r2SCAN+rVV10 run on ordered Cs1.5Rb0.5AuP (space group Pm) finished: mean electron effective mass = 0.39 electron masses
r²SCAN run on Mn4Si2Y (space group Cmmm) finished: net magnetic moment = 0.00 μB per atom
r2SCAN+rVV10 run on Br6KSb (space group P42/m) finished: electron mass (in the ab plane) = 1.0 m_e, electron mass (along c) = 0.75 m_e
r2SCAN+U run on O8PuRb4Y3 (space group R-3m) finished: magnetisation = 0.21 T
HSE06 run on La2IrCuAs2O2 (space group P-4m2) finished: computed band gap with spin-orbit coupling = 0.00 eV
r2SCAN+U run on La2CoRuO8 (space group P-1) finished: mean electron effective mass = 1.40 electron masses
r2SCAN+rVV10 run on BaPt4Bi12 (space group Im-3) finished: absorption of a small sphere in water (400 to 700 nm) = 15 μm²/μm³, absorption of a small sphere in water (700 to 1350 nm) = 4.3 μm²/μm³
r²SCAN run on Al2Pt3Y (space group P63/mmc) finished: plasma frequency = 4.95 eV, rms Fermi velocity = 7.62 ×10⁵ m/s, resistivity times mean free path = 16.0 ×10⁻¹⁶ Ω m², lowest plasma frequency = 4.33 eV, highest plasma frequency = 5.22 eV, resistivity times mean free path along best axis = 14.7 ×10⁻¹⁶ Ω m²
r²SCAN run on BaGe2PtRh (space group I-4m2) finished: unscreened plasma energy of free electrons = 3.66 eV, least unscreened plasma energy over polarisations = 3.18 eV, lowest plasmon = 11.68 eV, plasmonic quality −ε1/ε2 at 633 nm = 0.06, sunlight absorbed by an opaque piece = 49 %, daylight through a 10 nm film = 33 %
r2SCAN+rVV10 run on In3ZrCl7 (space group Cm) finished: electron density of states mass = 5.2 m_e, effective density of conduction states at 300 K = 3e+20 per cm³, distance to the next conduction band = 0.01 eV, hole mass = 0.65 m_e, hole density of states mass = 0.76 m_e, effective density of valence states at 300 K = 1.7e+19 per cm³
r²SCAN run on Ho6Ni2Sn (space group Immm) finished: plasma frequency = 1.66 eV, rms Fermi velocity = 1.78 ×10⁵ m/s, resistivity times mean free path = 34.8 ×10⁻¹⁶ Ω m², lowest plasma frequency = 1.52 eV, highest plasma frequency = 1.73 eV, resistivity times mean free path along best axis = 30.2 ×10⁻¹⁶ Ω m²
r2SCAN+rVV10 shifted to the HSE06 gap run on AgGa4S7 (space group Pmn21) finished: refractive index at 589 nm (along a) = 0.84, refractive index at 589 nm (along b) = 2.36, refractive index at 589 nm (along c) = 2.32